Calculated properties

Crystal, Symmetry, System, Functional, Remark, Result
SrLa3LiMg, I4/mmm, -, DFT (PBEsol), -, E_f 0.10 eV/atom
magnesium diboride (MgB₂), -, "slab model of the (10-11) surface, approximately 11 Å thick, with Al on the outermost Mg sites", MS1, -, E_vac − EF 4.25 eV
IrRhZnGa intermetallic, F-43m, -, v2-sregTM, -, calculated energy band gap 0.00 eV
Nb₃TiC₂N₂, I4/mmm, -, r2SCAN+D3(BJ)-ATM+SOC, -, density of states within about 0.4 eV of the Fermi energy 0.402 states/eV per atom
FePd2O6, -, "neutral Pd-on-Fe antisite in a sheet, 36-atom cell", HSE06 hybrid DFT, "doubtful: the run may have ended in a false, metastable or unconverged electronic or spin state", ionization potential 9.09 eV
Mn₃Fe₂Co intermetallic, Cmm2, "(010) surface, thickness t = 3.9 Å", HSE12, -, calculated energy band gap 0.00 eV
FeCo₅ intermetallic, Cmmm, -, r2SCAN meta-GGA, -, lattice constant a 3.509 angstrom; b lattice parameter 10.68 angstrom; unit-cell parameter c 3.515 angstrom; density 8.834 g/cm³; mean distance to the closest neighbouring atom 2.457 angstrom; shortest interatomic distance 2.439 angstrom
calcium nickel silver germanide (CaNiAgGe), P4/nmm, -, MS-B86bl, -, density of states within about 0.2 eV of the Fermi energy 0.619 states/eV per atom
scandium hafnium nitride (ScHf₃N₂), P-3m1, "neutral scandium-on-hafnium antisite, supercell size: 36 atoms", DFT (PBEsol), -, density of states within about 0.4 eV of the Fermi energy 0.715 states/eV per atom
Fe2P-type Pt2Ge, P-62m, -, optPBE-vdW, -, density of states within about 0.4 eV of the Fermi energy 0.262 states/eV per atom
silicon monotelluride (SiTe), Cmc2₁, "free-standing 2D crystal, N = 2 layers", optPBE-vdW, -, ionization potential 4.67 eV
dichromium boride (Cr₂B), I4/mcm, "cobalt substitutional on chromium, 1 of 16 replaced", DFT (PBEsol), -, energy of substitution 0.19 eV
lanthanum rhodium gallium arsenide (La₂Rh₄GaAs₃), C222, "platinum substitutional on rhodium (site 2 of 3), 1 of 12 replaced", r2SCAN meta-GGA, -, density of states within about 0.4 eV of the Fermi energy 0.636 states/eV per atom
CrB-type scandium monosilicide, Cmcm, "titanium substitutional on scandium, 1 of 14 replaced", vdW-DF, doubtful: it includes the strain energy of another functional's geometry, energy of substitution 0.51 eV
MnPdNi₂ intermetallic, P4/mmm, "neutral interstitial carbon, supercell size: 32 atoms", PBEsol+DMFT, -, maximum dynamically screened moment of a d shell in the paramagnetic state 3.681 μ_B; largest instantaneous d-shell magnetic moment 3.814 μ_B
cadmium oxide (CdO), Pmmn, "neutral vacancy on the cadmium sublattice (site 1 of 2), supercell size: 24 atoms", r2SCAN meta-GGA, -, average outward breathing displacement of the defect's nearest neighbours 0.100 angstrom; displacement d_max of the most displaced host atom 0.116 angstrom